the gas-phase dissociative ionization e⁻ + TaHCl → TaCl⁺ + H + 2 e⁻ / r2SCAN-D4//ωB97X-D3(BJ) (remark: not checked against measurements; a ground state's spin is unsure) / thermodynamic energy threshold E_thr at 0 K: 10.32 eV
gas-phase ion-pair formation e⁻ + tBu-dad → (CH3)3CNCHCHN⁻ + tBu⁺ + e⁻, parent molecule: 1,4-di-tert-butyl-1,4-diazabutadiene / r2SCAN-D4//ωB97X-D3(BJ) (remark: not checked against measurements) / thermodynamic energy threshold E_thr at 0 K: 8.70 eV
gas-phase negative-ion formation process PbH + e⁻ → H + Pb⁻ / r2SCAN-D4//ωB97X-D3(BJ) (remark: not checked against measurements) / thermodynamic energy threshold E_thr at 0 K: 1.28 eV
the gas-phase dissociative ionization e⁻ + GaHCl → GaCl⁺ + H + 2 e⁻ / CCSD(T)//ωB97X-D3(BJ) (remark: not checked against measurements) / thermodynamic energy threshold E_thr at 0 K: 10.87 eV
gas-phase dissociative ionization e⁻ + GaCl2(NEtMe) → GaCl(NEtMe)⁺ + Cl + 2 e⁻ / ωB97M-V//ωB97X-D3(BJ) (remark: not checked against measurements) / thermodynamic energy threshold E_thr at 0 K: 11.26 eV
gas-phase negative ion formation via e⁻ + SbF₂Br → SbF₂ + Br⁻ / B2GP-PLYP-D3(BJ)//ωB97X-D3(BJ) (remark: not checked against measurements) / thermodynamic energy threshold E_thr at 0 K: -0.23 eV
gas-phase negative ion formation via e⁻ + CClI₂ → CI₂ + Cl⁻ / r2SCAN-D4//ωB97X-D3(BJ) (remark: not checked against measurements) / thermodynamic energy threshold E_thr at 0 K: -0.37 eV
the gas-phase ion-pair formation e⁻ + SiMe3(OMe) → SiMe2(OMe)⁺ + CH3⁻ + e⁻ / ωB97M-V//ωB97X-D3(BJ) (remark: not checked against measurements) / thermodynamic energy threshold E_thr at 0 K: 9.84 eV
gas-phase dissociative electron attachment e⁻ + SnF4(OMe2) → SnF4⁻ + Me2O / r2SCAN-D4//ωB97X-D3(BJ) (remark: not checked against measurements) / thermodynamic energy threshold E_thr at 0 K: -1.61 eV
the gas-phase dissociative ionization e⁻ + AsH2(OMe) → AsH(OMe)⁺ + H + 2 e⁻ / PBE0-D3(BJ)//ωB97X-D3(BJ) (remark: not checked against measurements) / thermodynamic energy threshold E_thr at 0 K: 10.88 eV
gas-phase negative ion formation via e⁻ + NClBr → NCl + Br⁻ / r2SCAN-D4//ωB97X-D3(BJ) (remark: not checked against measurements) / thermodynamic energy threshold E_thr at 0 K: -1.81 eV
gas-phase dissociative electron attachment e⁻ + AlH3(NMe3) → AlH2(NMe3)⁻ + H / B2GP-PLYP-D3(BJ)//ωB97X-D3(BJ) (remark: not checked against measurements) / thermodynamic energy threshold E_thr at 0 K: 3.59 eV
gas-phase dissociative electron attachment e⁻ + GaMe2(OCH2CF3) → GaMe(OCH2CF3)⁻ + CH3 / r2SCAN-D4//ωB97X-D3(BJ) (remark: not checked against measurements) / thermodynamic energy threshold E_thr at 0 K: 1.22 eV
process MoF₂(NH₂)(g) + e⁻ → MoF(NH₂)(g) + F⁺(g) + 2e⁻ / r2SCAN-D4//ωB97X-D3(BJ) (remark: not checked against measurements) / thermodynamic energy threshold E_thr at 0 K: 23.06 eV
the gas-phase ion-pair formation e⁻ + Rh(CO)(NH3) → Rh(NH3)⁻ + CO⁺ + e⁻ / B2GP-PLYP-D3(BJ)//ωB97X-D3(BJ) (remark: not checked against measurements; spin-contaminated) / thermodynamic energy threshold E_thr at 0 K: 16.88 eV
F⁻ loss from gaseous GaF₃(py) upon electron attachment to leave GaF₂(py), py: pyridine / ωB97M-V//ωB97X-D3(BJ) (remark: not checked against measurements) / thermodynamic energy threshold E_thr at 0 K: 2.30 eV